DFT results

* alpha-GaN, Zn_Ga-Li_Ga associate, charge -1, spin 1, about Cs symmetry, nucleus: Ga with 4 N at 1.92 to 1.96 Å, 4.78 Å from the atom with the most spin, mean of 2 alike: HSE06 hybrid DFT (remark: the isotropic part lacks core polarization) ⁶⁹Ga A-tensor eigenvalue of least magnitude -49.8 MHz, intermediate-magnitude principal value of the ⁶⁹Ga hyperfine tensor -50.3 MHz, ⁶⁹Ga principal hyperfine coupling constant (largest in magnitude) -51.7 MHz